Calculated properties

orthorhombic OsBeSi [Fdd2, #43], temperature: 300 / Boltzmann equation in PET-MAD, on a structure that the potential relaxed and DFT didn't / mean lattice thermal conductivity at 300 K by the Boltzmann equation in a learned potential 19.76 W/(m K) / lattice thermal conductivity in its best direction at 300 K by the Boltzmann equation in a learned potential 22.22 W/(m K) / lattice thermal conductivity in its worst direction at 300 K by the Boltzmann equation in a learned potential 16.37 W/(m K) / ratio of the best direction's lattice thermal conductivity to the worst's at 300 K by the Boltzmann equation in a learned potential 1.36 / mean lattice thermal conductivity with one isotope of each element at 300 K by the Boltzmann equation in a learned potential 20.10 W/(m K) / mean width of the phonons, as a share of their frequency, at 300 K by the Boltzmann equation in a learned potential 0.90 %
Sr2Si5N8 [Cc], temperature: 300 / Boltzmann equation in PET-MAD, on a structure that the potential relaxed and DFT didn't / mean lattice thermal conductivity at 300 K by the Boltzmann equation in a learned potential 8.52 W/(m K) / mean lattice thermal conductivity with one isotope of each element at 300 K by the Boltzmann equation in a learned potential 8.59 W/(m K) / mean width of the phonons, as a share of their frequency, at 300 K by the Boltzmann equation in a learned potential 0.76 % / share of the lattice thermal conductivity that is tunnelling between modes at 300 K by the Boltzmann equation in a learned potential 5.58 % / share of the heat-carrying phonons' scattering that is by four-phonon collisions at 300 K by the Boltzmann equation in a learned potential 2.8 % / free path beyond which half of the heat is carried at 300 K by the Boltzmann equation in a learned potential 68.8 nm
monoclinic germanium ditelluride [P2₁/c, #14], temperature: 300 / Boltzmann equation in PET-MAD, on a structure that the potential relaxed and DFT didn't / mean lattice thermal conductivity at 300 K by the Boltzmann equation in a learned potential 0.46 W/(m K) / lattice thermal conductivity in its best direction at 300 K by the Boltzmann equation in a learned potential 0.64 W/(m K) / lattice thermal conductivity in its worst direction at 300 K by the Boltzmann equation in a learned potential 0.32 W/(m K) / ratio of the best direction's lattice thermal conductivity to the worst's at 300 K by the Boltzmann equation in a learned potential 1.98 / mean lattice thermal conductivity with one isotope of each element at 300 K by the Boltzmann equation in a learned potential 0.47 W/(m K) / mean width of the phonons, as a share of their frequency, at 300 K by the Boltzmann equation in a learned potential 1.77 %
triclinic Mg₈Ni₃Mn₂O₁₃ [P1̄, #2], temperature: 300 / Boltzmann equation in PET-OMat, on a structure that the potential relaxed and DFT didn't / mean lattice thermal conductivity at 300 K by the Boltzmann equation in a learned potential 10.43 W/(m K) / lattice thermal conductivity in its best direction at 300 K by the Boltzmann equation in a learned potential 11.27 W/(m K) / lattice thermal conductivity in its worst direction at 300 K by the Boltzmann equation in a learned potential 9.78 W/(m K) / ratio of the best direction's lattice thermal conductivity to the worst's at 300 K by the Boltzmann equation in a learned potential 1.15 / mean lattice thermal conductivity with one isotope of each element at 300 K by the Boltzmann equation in a learned potential 10.61 W/(m K) / mean width of the phonons, as a share of their frequency, at 300 K by the Boltzmann equation in a learned potential 1.40 %
Ag2MgSnTe4 [I-4], temperature: 300 / Boltzmann equation in PET-MAD, on a structure that the potential relaxed and DFT didn't / mean lattice thermal conductivity at 300 K by the Boltzmann equation in a learned potential 1.23 W/(m K) / lattice thermal conductivity in its best direction at 300 K by the Boltzmann equation in a learned potential 1.23 W/(m K) / lattice thermal conductivity in its worst direction at 300 K by the Boltzmann equation in a learned potential 1.22 W/(m K) / ratio of the best direction's lattice thermal conductivity to the worst's at 300 K by the Boltzmann equation in a learned potential 1.01 / mean lattice thermal conductivity with one isotope of each element at 300 K by the Boltzmann equation in a learned potential 1.23 W/(m K) / mean width of the phonons, as a share of their frequency, at 300 K by the Boltzmann equation in a learned potential 4.04 %
MgAg2SiPo4 [I-4], temperature: 300 / Boltzmann equation in PET-MAD, on a structure that the potential relaxed and DFT didn't / mean lattice thermal conductivity at 300 K by the Boltzmann equation in a learned potential 1.26 W/(m K) / lattice thermal conductivity in its best direction at 300 K by the Boltzmann equation in a learned potential 1.31 W/(m K) / lattice thermal conductivity in its worst direction at 300 K by the Boltzmann equation in a learned potential 1.23 W/(m K) / ratio of the best direction's lattice thermal conductivity to the worst's at 300 K by the Boltzmann equation in a learned potential 1.06 / mean lattice thermal conductivity with one isotope of each element at 300 K by the Boltzmann equation in a learned potential 1.27 W/(m K) / mean width of the phonons, as a share of their frequency, at 300 K by the Boltzmann equation in a learned potential 2.45 %
hexagonal Tl₂TiSi₃O₉ [P6₃/m, #176], temperature: 300 / Boltzmann equation in PET-MAD, on a structure that the potential relaxed and DFT didn't / mean lattice thermal conductivity at 300 K by the Boltzmann equation in a learned potential 1.32 W/(m K) / lattice thermal conductivity in its best direction at 300 K by the Boltzmann equation in a learned potential 1.69 W/(m K) / lattice thermal conductivity in its worst direction at 300 K by the Boltzmann equation in a learned potential 1.13 W/(m K) / ratio of the best direction's lattice thermal conductivity to the worst's at 300 K by the Boltzmann equation in a learned potential 1.50 / mean lattice thermal conductivity with one isotope of each element at 300 K by the Boltzmann equation in a learned potential 1.34 W/(m K) / mean width of the phonons, as a share of their frequency, at 300 K by the Boltzmann equation in a learned potential 4.68 %
orthorhombic SrCu₂O₄ [Fmmm, #69], temperature: 300 / Boltzmann equation in PET-MAD, on a structure that the potential relaxed and DFT didn't / mean lattice thermal conductivity at 300 K by the Boltzmann equation in a learned potential 13.95 W/(m K) / lattice thermal conductivity in its best direction at 300 K by the Boltzmann equation in a learned potential 32.34 W/(m K) / lattice thermal conductivity in its worst direction at 300 K by the Boltzmann equation in a learned potential 4.62 W/(m K) / ratio of the best direction's lattice thermal conductivity to the worst's at 300 K by the Boltzmann equation in a learned potential 7.00 / mean lattice thermal conductivity with one isotope of each element at 300 K by the Boltzmann equation in a learned potential 14.14 W/(m K) / mean width of the phonons, as a share of their frequency, at 300 K by the Boltzmann equation in a learned potential 1.80 %
NiPd4O5 [P42/m], temperature: 300 / Boltzmann equation in PET-OMat, on a structure that the potential relaxed and DFT didn't (remark: without scattering by spins) / mean lattice thermal conductivity at 300 K by the Boltzmann equation in a learned potential 41.96 W/(m K) / lattice thermal conductivity in its best direction at 300 K by the Boltzmann equation in a learned potential 46.75 W/(m K) / lattice thermal conductivity in its worst direction at 300 K by the Boltzmann equation in a learned potential 39.57 W/(m K) / ratio of the best direction's lattice thermal conductivity to the worst's at 300 K by the Boltzmann equation in a learned potential 1.18 / mean lattice thermal conductivity with one isotope of each element at 300 K by the Boltzmann equation in a learned potential 45.68 W/(m K) / lattice thermal conductivity along a at 300 K by the Boltzmann equation in a learned potential 39.57 W/(m K)
trigonal Al₂TeO₆ [P3̄1m, #162], temperature: 300 / Boltzmann equation in PET-MAD, on a structure that the potential relaxed and DFT didn't / mean lattice thermal conductivity at 300 K by the Boltzmann equation in a learned potential 39.22 W/(m K) / lattice thermal conductivity in its best direction at 300 K by the Boltzmann equation in a learned potential 45.21 W/(m K) / lattice thermal conductivity in its worst direction at 300 K by the Boltzmann equation in a learned potential 36.22 W/(m K) / ratio of the best direction's lattice thermal conductivity to the worst's at 300 K by the Boltzmann equation in a learned potential 1.25 / mean lattice thermal conductivity with one isotope of each element at 300 K by the Boltzmann equation in a learned potential 40.56 W/(m K) / mean width of the phonons, as a share of their frequency, at 300 K by the Boltzmann equation in a learned potential 0.52 %
GeSi2N4 [Fd-3m], temperature: 300 / Boltzmann equation in PET-MAD, on a structure that the potential relaxed and DFT didn't / mean lattice thermal conductivity at 300 K by the Boltzmann equation in a learned potential 78.61 W/(m K) / lattice thermal conductivity in its best direction at 300 K by the Boltzmann equation in a learned potential 78.61 W/(m K) / lattice thermal conductivity in its worst direction at 300 K by the Boltzmann equation in a learned potential 78.61 W/(m K) / ratio of the best direction's lattice thermal conductivity to the worst's at 300 K by the Boltzmann equation in a learned potential 1.00 / mean lattice thermal conductivity with one isotope of each element at 300 K by the Boltzmann equation in a learned potential 85.67 W/(m K) / mean width of the phonons, as a share of their frequency, at 300 K by the Boltzmann equation in a learned potential 0.40 %
Li2MgSiS4 [I-4], temperature: 300 / Boltzmann equation in PET-MAD, on a structure that the potential relaxed and DFT didn't / mean lattice thermal conductivity at 300 K by the Boltzmann equation in a learned potential 10.65 W/(m K) / lattice thermal conductivity in its best direction at 300 K by the Boltzmann equation in a learned potential 12.84 W/(m K) / lattice thermal conductivity in its worst direction at 300 K by the Boltzmann equation in a learned potential 9.56 W/(m K) / ratio of the best direction's lattice thermal conductivity to the worst's at 300 K by the Boltzmann equation in a learned potential 1.34 / mean lattice thermal conductivity with one isotope of each element at 300 K by the Boltzmann equation in a learned potential 10.81 W/(m K) / mean width of the phonons, as a share of their frequency, at 300 K by the Boltzmann equation in a learned potential 1.15 %